When the (11-20) surface of BaPdGe2 in R-3m (8.6 Å film) is calculated with r2SCAN+SOC, the work function φ is 3.21 eV.